{"formula": "ordered In0.5Al1.5NAs", "sg": "No. 156", "xc": "AM05", "remark": "doubtful: it includes the strain energy of another functional's geometry", "E_f [eV per atom]": -0.30}